Computed values

r2SCAN predicts that monoclinic LuSc5Ta2O14 (space group #5) (remark: doubtful: it includes the strain energy of another functional's geometry) has an enthalpy of mixing ΔH_mix from the C2221 end members Lu3TaO7 and Sc3TaO7 of -14.88 meV/atom.